First-principles data

| Compound | System | Theory | Remark | ⟨d⟩ of the stretching bonds [Å] |
|---|---|---|---|---|
| α-cristobalite SiO2(101) with a single-silanol density of 4.9 nm⁻² | band of the O-H stretch of weakly hydrogen-bonded OH bonded to Si (the lower in wavenumber of 2 such; one mode per cell) at the reacting site after the step O-H* + HfBr4 → O-HfBr3* + HBr, A_cell = 1.6 nm² | DFT-PBEsol | the product may have lower forms | 0.986 |
| otherwise clean GaN(10-10) | band of the antisymmetric Ga-N stretch of NH bonded to three Ga (mixed with the skeletal bend at NH bonded to three Ga; one mode per cell) at the reacting site before the step H* + H* → H2(g) (at two bonded surface atoms (Ga-H and N-H)), A_cell = 1.3 nm² | rev-vdW-DF2 | - | 1.978 |